{"compound": "BiK2RbCl6", "space_group": "#146", "method": "r2SCAN+rVV10 shifted to the HSE06 gap", "refractive index at 589 nm (across c)": 1.75, "refractive index at 589 nm (along c)": 1.74}